Calculated properties

Crystal	Space group	Method	Bulk modulus K [GPa]
SnPb5Te6	C2/m	GFN1-xTB (tight binding)	98
BiNaF4	P4/mmm	DFT-LDA	74
Zr2HfBC	C2/c	HSE06 hybrid DFT	156
HfAu4Zn	Cmmm	PET-MAD-S 1.6 (machine-learned potential)	128